Computed values

Formula, Space group, Method, Result
CuRh2Zr, P4/mmm, DFT (r2SCAN), electric field gradient (EFG) Vzz at copper nuclei -2.92 ×10²¹ V/m²; ηQ(Cu) 0.00; Cu quadrupolar coupling magnitude 15.5 MHz; max. NQR freq. (Cu) 7.77 MHz
YTbO2Te, P2_1/m, DFT (r2SCAN), electric field gradient (EFG) Vzz at yttrium nuclei 5.70 ×10²¹ V/m²; ηQ(Y) 0.73; electric field gradient (EFG) Vzz at tellurium nuclei 5.33 ×10²¹ V/m²; ηQ(Te) 0.59